r²SCAN run on Al9Rh3Ca2 (Cmcm, #63) finished: ε2 at 0.5 eV excluding the intraband (Drude) term = 75, ε2 at 0.75 eV excluding the intraband (Drude) term = 47, ε2 at 1 eV excluding the intraband (Drude) term = 28, ε2 at 1.25 eV excluding the intraband (Drude) term = 15, ε2 at 1.5 eV excluding the intraband (Drude) term = 9.6, ε2 at 2 eV excluding the intraband (Drude) term = 11
r²SCAN run on RuYSb (Pnma, #62) finished: ε2 at 3 eV excluding the intraband (Drude) term = 12, ε2 at 5 eV excluding the intraband (Drude) term = 9.5
r²SCAN run on Rh9VTa2 (P4/mmm, #123) finished: ε2 at 3 eV excluding the intraband (Drude) term = 30, ε2 at 5 eV excluding the intraband (Drude) term = 8.5
r²SCAN run on CaAu2Zn10 (Fmmm) finished: ε2 at 3 eV excluding the intraband (Drude) term = 11, ε2 at 5 eV excluding the intraband (Drude) term = 4.1
r²SCAN run on SnGaY2Ge (Pmmn, #59) finished: ε2 at 0.5 eV excluding the intraband (Drude) term = 41, ε2 at 0.75 eV excluding the intraband (Drude) term = 34, ε2 at 1 eV excluding the intraband (Drude) term = 28, ε2 at 1.25 eV excluding the intraband (Drude) term = 29, ε2 at 1.5 eV excluding the intraband (Drude) term = 23, ε2 at 2 eV excluding the intraband (Drude) term = 17
r2SCAN+rVV10 run on Pt2PaCsSb2 (P-3m1, #164) finished: ε2 at 0.5 eV excluding the intraband (Drude) term = 3.4, ε2 at 0.75 eV excluding the intraband (Drude) term = 7.5, ε2 at 1 eV excluding the intraband (Drude) term = 17, ε2 at 1.25 eV excluding the intraband (Drude) term = 19, ε2 at 1.5 eV excluding the intraband (Drude) term = 12, ε2 at 2 eV excluding the intraband (Drude) term = 12
r²SCAN run on Sc3Rh4Ga8 (Fm-3m) finished: ε2 at 3 eV excluding the intraband (Drude) term = 11, ε2 at 5 eV excluding the intraband (Drude) term = 11
r²SCAN run on Sn12MgLa4 (Im-3m, #229) finished: ε2 at 0.5 eV excluding the intraband (Drude) term = 208, ε2 at 0.75 eV excluding the intraband (Drude) term = 86, ε2 at 1 eV excluding the intraband (Drude) term = 50, ε2 at 1.25 eV excluding the intraband (Drude) term = 40, ε2 at 1.5 eV excluding the intraband (Drude) term = 28, ε2 at 2 eV excluding the intraband (Drude) term = 21
r²SCAN run on Au2Ni3Nb (Cmmm, #65) finished: ε2 at 0.5 eV excluding the intraband (Drude) term = 33, ε2 at 0.75 eV excluding the intraband (Drude) term = 42, ε2 at 1 eV excluding the intraband (Drude) term = 45, ε2 at 1.25 eV excluding the intraband (Drude) term = 58, ε2 at 1.5 eV excluding the intraband (Drude) term = 45, ε2 at 2 eV excluding the intraband (Drude) term = 33
r2SCAN+U run on Sr2ZnFeO6 (Fm-3m) finished: ε2 at 3 eV excluding the intraband (Drude) term = 4.6, ε2 at 5 eV excluding the intraband (Drude) term = 2.1
r²SCAN run on InAuPt2 (I4/mmm, #139) finished: ε2 at 0.5 eV excluding the intraband (Drude) term = 17, ε2 at 0.75 eV excluding the intraband (Drude) term = 30, ε2 at 1 eV excluding the intraband (Drude) term = 16, ε2 at 1.25 eV excluding the intraband (Drude) term = 17, ε2 at 1.5 eV excluding the intraband (Drude) term = 17, ε2 at 2 eV excluding the intraband (Drude) term = 17
r²SCAN run on PtLaGe3 (P2/m, #10) finished: ε2 at 0.5 eV excluding the intraband (Drude) term = 47, ε2 at 0.75 eV excluding the intraband (Drude) term = 37, ε2 at 1 eV excluding the intraband (Drude) term = 24, ε2 at 1.25 eV excluding the intraband (Drude) term = 21, ε2 at 1.5 eV excluding the intraband (Drude) term = 21, ε2 at 2 eV excluding the intraband (Drude) term = 18
r²SCAN run on Ni2La3Si4 (C2/m, #12) finished: ε2 at 3 eV excluding the intraband (Drude) term = 11, ε2 at 5 eV excluding the intraband (Drude) term = 9.5
r²SCAN run on Cd16Au7Na6 (Fm-3m, #225) finished: ε2 at 3 eV excluding the intraband (Drude) term = 5.0, ε2 at 5 eV excluding the intraband (Drude) term = 2.2
r²SCAN run on AuPd4Te (Cmmm, #65) finished: ε2 at 0.5 eV excluding the intraband (Drude) term = 46, ε2 at 0.75 eV excluding the intraband (Drude) term = 45, ε2 at 1 eV excluding the intraband (Drude) term = 43, ε2 at 1.25 eV excluding the intraband (Drude) term = 35, ε2 at 1.5 eV excluding the intraband (Drude) term = 30, ε2 at 2 eV excluding the intraband (Drude) term = 20
r²SCAN run on Rh4Y2Ge3 (Cmce, #64) finished: ε2 at 0.5 eV excluding the intraband (Drude) term = 86, ε2 at 0.75 eV excluding the intraband (Drude) term = 43, ε2 at 1 eV excluding the intraband (Drude) term = 32, ε2 at 1.25 eV excluding the intraband (Drude) term = 29, ε2 at 1.5 eV excluding the intraband (Drude) term = 23, ε2 at 2 eV excluding the intraband (Drude) term = 20